Calculated properties

crystal, symmetry, method, remark, formation energy referenced to the R-3m phases of TeS2 and MoS2 [meV/atom]
MoTeS4, P2/m, hybrid DFT (HSE06), doubtful: it includes the strain energy of another functional's geometry, -28.41